{"compound": "Ta4Ru3", "space_group": "P6/mmm", "method": "PBEsol", "volume [Å³/atom]": 16.0}
{"compound": "Ge3 Se4 Sn1", "space_group": "Cm", "method": "LDA", "remark": "doubtful", "hole mass (harmonic mean over directions) [m_e]": 0.849}
{"compound": "Ga2 O1 Ti6", "space_group": "Fm3̄m", "method": "MACE-MPA-0 (machine-learned potential)", "energy of formation [eV/atom]": -0.91}
{"compound": "Ag2 Sc3 Zn1", "space_group": "P4/mmm", "method": "PBEsol", "energy of formation [eV/atom]": -0.33}
{"compound": "Cu1 Ir2", "space_group": "P3̄m1", "method": "LDA", "resistivity times mean free path, ρλ (in the basal plane) [10⁻¹⁶ Ω m²]": 5.769, "resistivity times mean free path, ρλ (along c) [10⁻¹⁶ Ω m²]": 6.213}
{"compound": "Ba2 F2 S1", "space_group": "P3̄m1", "method": "PBEsol", "lowest optical phonon at the zone centre (negative if imaginary) [cm⁻¹]": 75.60, "mean electronic relative permittivity": 3.431, "mean lattice thermal conductivity at 300 K [W/(m K)]": 4.586, "lattice thermal conductivity across the c axis at 300 K [W/(m K)]": 4.508, "lattice thermal conductivity along the c axis at 300 K [W/(m K)]": 4.740, "mean lattice thermal conductivity at 300 K with a single isotope of each element [W/(m K)]": 4.598}
{"compound": "C5 Cr4", "space_group": "I4/m", "method": "PBEsol", "energy of formation [eV/atom]": 0.40}
{"compound": "carbon dioxide (CO₂)", "space_group": "Ibam", "method": "LDA", "remark": "doubtful: it includes the strain energy of another functional's geometry", "energy of formation [eV/atom]": -1.06}